First-principles data

Q: What does r2SCAN+rVV10 shifted to the HSE06 gap give for CsLiGd2S4 (Cmcm, #63)?
A: The na(589 nm) is 2.42, the b-axis refractive index at 589 nm is 2.35 and the index of refraction along c at a wavelength of 589 nm is 2.39.

Task: estimate the r²SCAN result for Pt2NiAl (Fm-3m, #225).
Answer: Drude plasma frequency 4.57 eV, r.m.s. Fermi speed 3.67 ×10⁵ m/s, ρλ 11.8 ×10⁻¹⁶ Ω m² and transport spin polarization Pt 47 %

Task: estimate the r²SCAN result for Ti6PdGe (Pm-3, #200).
Answer: μ_0M_s 0.048 T and Fermi-level spin polarization -14 %

Q: What does r2SCAN+U+rVV10 give for MnP5O15 (P2_1/m, #11)?
A: The net magnetization is 0.19 μB/atom.

Q: What does r²SCAN give for LaThN2 (R-3m, #166)?
A: The average volume per atom is 17.9 Å³/atom.

Q: What does r²SCAN give for Y10CoAl3 (P6_3/mmc, #194)?
A: The number of electrons in occupied 4d states per Y atom is 2.0, the DOS-weighted average of E − EF over occupied Y 4d states is -1.26 eV, the number of electrons in occupied 3d states per Co atom is 7.9, the DOS-weighted average of E − EF over occupied Co 3d states is -1.71 eV, the number of electrons in occupied 3p states per Al atom is 2.4 and the DOS-weighted average of E − EF over occupied Al 3p states is -1.83 eV.

Q: What does r²SCAN give for YScIrAg (F-43m, #216)?
A: The Y 4d contribution to N(EF) in states per eV per Y atom is 0.57, the Sc 3d contribution to N(EF) in states per eV per Sc atom is 0.60, the Ir 5d contribution to N(EF) in states per eV per Ir atom is 0.37 and the Ag 4d contribution to N(EF) in states per eV per Ag atom is 0.070.

Q: What does r²SCAN give for TaPdPt3 (C2/c, #15)?
A: The theoretical energy gap including spin-orbit interaction is 0.00 eV.

Q: What does r2SCAN+rVV10 give for HgGaBr (P3m1, #156)?
A: The number of electrons in occupied 5d states per Hg atom is 9.9, the DOS-weighted average of E − EF over occupied Hg 5d states is -7.34 eV, the number of electrons in occupied 4s states per Ga atom is 1.9, the DOS-weighted average of E − EF over occupied Ga 4s states is -5.28 eV, the number of electrons in occupied 4p states per Ga atom is 1.4 and the number of electrons in occupied 4p states per Br atom is 5.3.

Q: What does r2SCAN+U give for La2NiRuO6 (R-3, #148)?
A: The net magnetization is 0.00 μB/atom.

Q: What does r²SCAN give for Ta6RuRh (I4/mmm)?
A: The formation energy per atom is -0.29 eV/atom.

Task: estimate the r2SCAN+rVV10 shifted to the HSE06 gap result for BaCu2GeSe4 (P3_121, #152).
Answer: static refractive index n(0) 2.78, electronic dielectric constant 7.72, RI at 589 nm 3.27, long-wavelength birefringence 0.018, birefringence Δn at 589 nm 0.009 and lowest photon energy with direct absorption coefficient α_dir ≥ 1 μm⁻¹ 1.71 eV